Calculated properties

harmonic transition-state theory on optB88-vdW//rev-vdW-DF2 predicts that the reaction TaH* + H* → Ta* + H₂* on Si-terminated TaSi₂(101̄2) (remark: the same calculation in rev-vdW-DF2 missed its lab check on barriers) has a log10 of the backward rate constant in s⁻¹ (300 °C, per site at unit coverages) of 6.5.
harmonic transition-state theory on RPBE//rev-vdW-DF2 predicts that CH₃O* → CH₃* + O* on the Si-terminated C54-TiSi₂(111) surface (remark: a lower minimum than the products' lies just after the saddle) has a log10 of the backward rate constant in s⁻¹ (300 °C, per site at unit coverages) of -6.4.
harmonic transition-state theory on RPBE//rev-vdW-DF2 gives bromine transfer from adsorbed SiBr₂N(CH₃)₂ to the Si-terminated (101̄1) surface of hexagonal MoSi₂ to form adsorbed SiBrN(CH₃)₂ (remark: the surface itself rearranges) a log10 of the backward rate constant in s⁻¹ (300 °C, per site at unit coverages) of 5.8.
harmonic transition-state theory on optB88-vdW//rev-vdW-DF2 gives the reaction RuO2* → RuO* + O* on Ru(0001) precovered with 3.9 C per nm² (1.02 nm² cell) (remark: the same calculation in rev-vdW-DF2 missed its lab check on clean surfaces' barriers; the layer rearranges into a higher form than its reference, and a lower one may exist; the search may have missed a lower arrangement of the layer) a log10 of the backward rate constant in s⁻¹ (300 °C, per site at unit coverages) of 9.3.
harmonic transition-state theory on optB88-vdW//rev-vdW-DF2 predicts that the step in which adsorbed NH₃ and adsorbed O react to give adsorbed NH₂ and adsorbed OH on N/Ti-terminated TiN(100) (remark: the same calculation in rev-vdW-DF2 missed its lab check on barriers; no saddle was found on the path) has a log10 of the backward rate constant in s⁻¹ (300 °C, per site at unit coverages) of 13.1.
harmonic transition-state theory on rev-vdW-DF2 predicts that the SiO(a) → O(a) + Si(a) dissociation step on the Al/Ir-terminated IrAl(110) facet (remark: this method missed its lab check on barriers; only an estimate, as no saddle converged) has a log10 of the backward rate constant in s⁻¹ (300 °C, per site at unit coverages) of 11.1 and a log10 of the reaction probability per collision from the gas (300 °C) of 0.0.
harmonic transition-state theory on r²SCAN+rVV10//rev-vdW-DF2 predicts that SiH₂CH₃(a) → CH₃(a) + SiH₂(a) on the iridium (111) surface (remark: the same calculation in rev-vdW-DF2 missed its lab check on barriers; only an estimate, as no saddle converged; a reactant or product has no intact minimum) has a log10 of the backward rate constant in s⁻¹ (300 °C, per site at unit coverages) of 8.1.
harmonic transition-state theory on optB88-vdW//rev-vdW-DF2 predicts that the β-Mo₂N(001) surface reaction MoO₂(NH)Br(ad) + H(ad) → MoO₂(NH)(ad) + HBr(ad) (Mo/N termination) (remark: the same calculation in rev-vdW-DF2 missed its lab check on barriers; only an estimate, as no saddle converged) has a log10 of the backward rate constant in s⁻¹ (300 °C, per site at unit coverages) of 7.2.
harmonic transition-state theory on optB88-vdW//rev-vdW-DF2 predicts that the reaction Mo((CH3)3CN)Cl* → Mo((CH3)3CN)* + Cl* on Mo(110) (remark: the same calculation in rev-vdW-DF2 missed its lab check on barriers; a bond is so stretched that an adsorbate may be little more than its pieces; a ligand is bound by another atom than usual) has a log10 of the backward rate constant in s⁻¹ (300 °C, per site at unit coverages) of 7.6.
harmonic transition-state theory on RPBE//rev-vdW-DF2 gives dissociation of adsorbed SiCl₂F₂ into adsorbed SiClF₂ and an adsorbed Cl atom on Si-terminated IrSi(011) (axes b < a < c) a log10 of the backward rate constant in s⁻¹ (300 °C, per site at unit coverages) of -7.6 and a log10 of the reaction probability per collision from the gas (300 °C) of -14.8.
harmonic transition-state theory on RPBE//rev-vdW-DF2 gives the reaction CCN* → C2* + N* on Al/Co-terminated CoAl(110) (remark: the program warned about an electronic state) a log10 of the backward rate constant in s⁻¹ (300 °C, per site at unit coverages) of -0.6.
harmonic transition-state theory on RPBE//rev-vdW-DF2 gives the reaction Si2H6* + Br* → SiH3SiH2* + HBr* on Si-terminated ZrSi2(021) (axes c < a < b) (remark: probably too high; only an estimate, as no saddle converged) a log10 of the backward rate constant in s⁻¹ (300 °C, per site at unit coverages) of 12.5.
harmonic transition-state theory on RPBE//rev-vdW-DF2 gives the reaction cyclo[CH2CH2CH2CHCH]* → cyclo[CH2CH2CHCHCH]* + H* on Al-terminated γ-TiAl(110) a log10 of the backward rate constant in s⁻¹ (300 °C, per site at unit coverages) of 2.9 and a log10 of the reaction probability per collision from the gas (300 °C) of -16.3.
harmonic transition-state theory on optB88-vdW//rev-vdW-DF2 gives the reaction SiH2SiH2* → 2 SiH2* on Si-terminated NbSi2(10-12) (remark: the same calculation in rev-vdW-DF2 missed its lab check on barriers) a log10 of the backward rate constant in s⁻¹ (300 °C, per site at unit coverages) of 9.7.
harmonic transition-state theory on rev-vdW-DF2 predicts that the reaction CNH* → NH* + C* on Si-terminated TiSi(210) (axes b < c < a) (remark: this method missed its lab check on barriers; the surface itself rearranges) has a log10 of the backward rate constant in s⁻¹ (300 °C, per site at unit coverages) of -2.3.
harmonic transition-state theory on rev-vdW-DF2 gives Al(CH₃)₃Cl(a) → Al(CH₃)₂Cl(a) + CH₃(a) on the tungsten (110) surface (remark: this method missed its lab check on barriers; the barrier may be far too high, as the path may not begin at the reactant's lowest pose; the path may not begin at the reactant's pose) a log10 of the backward rate constant in s⁻¹ (300 °C, per site at unit coverages) of -2.2.